{"formula": "rhombohedral AuPt2Rh", "sg": "R-3m, No. 166", "xc": "r2SCAN meta-GGA", "saturation magnetization [T]": 0.38, "spin polarization P at the Fermi energy [%]": -16}
{"formula": "tetragonal PaBaTl2F8", "sg": "I-4m2, No. 119", "xc": "r2SCAN meta-GGA", "saturation magnetization [T]": 0.051}
{"formula": "Rb2SrPu3O12", "sg": "P-1", "xc": "r2SCAN meta-GGA", "saturation magnetization [T]": 0.077}
{"formula": "rhombohedral Ti3CrCu2S8", "sg": "R-3m, No. 166", "xc": "r2SCAN meta-GGA", "saturation magnetization [T]": 0.033, "spin polarization P at the Fermi energy [%]": 40}
{"formula": "Ti4Rh2Pd3", "sg": "C2/m", "xc": "r2SCAN meta-GGA", "saturation magnetization [T]": 0.13, "spin polarization P at the Fermi energy [%]": 21}
{"formula": "LaAg2F6", "sg": "C2/m", "xc": "r2SCAN meta-GGA", "saturation magnetization [T]": 0.087, "spin polarization P at the Fermi energy [%]": -100}
{"formula": "Y5Sc", "sg": "Cmmm", "xc": "r2SCAN meta-GGA", "saturation magnetization [T]": 0.080, "spin polarization P at the Fermi energy [%]": 48}
{"formula": "Cs2Li2US4", "sg": "C2/m", "xc": "r²SCAN+rVV10", "saturation magnetization [T]": 0.10}
{"formula": "tetragonal MgCaBa2", "sg": "P4mm, No. 99", "xc": "r2SCAN meta-GGA", "saturation magnetization [T]": 0.016, "spin polarization P at the Fermi energy [%]": 32}
{"formula": "cubic NpFr2Cl6", "sg": "Fm-3m, No. 225", "xc": "r²SCAN+rVV10", "saturation magnetization [T]": 0.12}
{"formula": "trigonal Am6CrSi2S14", "sg": "P3, No. 143", "xc": "r2SCAN meta-GGA", "saturation magnetization [T]": 0.79, "spin polarization P at the Fermi energy [%]": 100}
{"formula": "monoclinic AcCeCs2S4", "sg": "P2/m, No. 10", "xc": "r²SCAN+rVV10", "saturation magnetization [T]": 0.044}
{"formula": "Sr2LaSb2", "sg": "P-3m1", "xc": "r²SCAN+rVV10", "saturation magnetization [T]": 0.035, "spin polarization P at the Fermi energy [%]": -16}
{"formula": "orthorhombic PuTl2F6", "sg": "Immm, No. 71", "xc": "r²SCAN+U", "saturation magnetization [T]": 0.28}
{"formula": "KCaVCl6", "sg": "P-31c", "xc": "r²SCAN+U+rVV10", "saturation magnetization [T]": 0.092}
{"formula": "cubic CeNaFr2F6", "sg": "Fm-3m, No. 225", "xc": "r²SCAN+U", "saturation magnetization [T]": 0.058}
{"formula": "monoclinic PuNiSr2O6", "sg": "P21/c, No. 14", "xc": "r²SCAN+U", "saturation magnetization [T]": 0.35}
{"formula": "monoclinic Pb2Cu10O16Se4Cl7", "sg": "Cm, No. 8", "xc": "r²SCAN+U+rVV10", "saturation magnetization [T]": 0.052}
{"formula": "Y3Fe6Co2Ni", "sg": "R-3m", "xc": "r2SCAN meta-GGA", "saturation magnetization [T]": 1.10, "spin polarization P at the Fermi energy [%]": -38}
{"formula": "trigonal W2GdCsO8", "sg": "P-3m1, No. 164", "xc": "r2SCAN meta-GGA", "saturation magnetization [T]": 0.31}
{"formula": "monoclinic UCdLi2Cl8", "sg": "P2/m, No. 10", "xc": "r²SCAN+U", "saturation magnetization [T]": 0.078}
{"formula": "C20H30F6FeP", "sg": "C2/m", "xc": "r²SCAN+rVV10", "saturation magnetization [T]": 0.023}
{"formula": "tetragonal MnLa3N5", "sg": "I4/mcm, No. 140", "xc": "r2SCAN meta-GGA", "saturation magnetization [T]": 0.088, "spin polarization P at the Fermi energy [%]": 100}
{"formula": "orthorhombic Y3Gd5O12", "sg": "I212121, No. 24", "xc": "r2SCAN meta-GGA", "saturation magnetization [T]": 0.26}
{"formula": "monoclinic Ru2AgSrO8", "sg": "C2/m, No. 12", "xc": "r2SCAN meta-GGA", "saturation magnetization [T]": 0.18, "spin polarization P at the Fermi energy [%]": 100}
{"formula": "BaSr5Mg4", "sg": "P4/mmm", "xc": "r2SCAN meta-GGA", "saturation magnetization [T]": 0.004, "spin polarization P at the Fermi energy [%]": 4}
{"formula": "orthorhombic Ni2Sr3", "sg": "Cmmm, No. 65", "xc": "r2SCAN meta-GGA", "saturation magnetization [T]": 0.021, "spin polarization P at the Fermi energy [%]": -30}
{"formula": "cubic InAuRh2", "sg": "Fm-3m, No. 225", "xc": "r2SCAN meta-GGA", "saturation magnetization [T]": 0.12, "spin polarization P at the Fermi energy [%]": -72}
{"formula": "monoclinic Mn2AgTl3Se6", "sg": "C2/m, No. 12", "xc": "r2SCAN meta-GGA", "saturation magnetization [T]": 0.26, "spin polarization P at the Fermi energy [%]": 40}
{"formula": "tetragonal Pd2Fe", "sg": "I4/mmm, No. 139", "xc": "r2SCAN meta-GGA", "saturation magnetization [T]": 1.07, "spin polarization P at the Fermi energy [%]": -59}
{"formula": "tetragonal InNi9Ti2", "sg": "P4/mmm, No. 123", "xc": "r2SCAN meta-GGA", "saturation magnetization [T]": 0.039, "spin polarization P at the Fermi energy [%]": -62}
{"formula": "monoclinic FeLa3C4", "sg": "C2/m, No. 12", "xc": "r2SCAN meta-GGA", "saturation magnetization [T]": 0.064, "spin polarization P at the Fermi energy [%]": -26}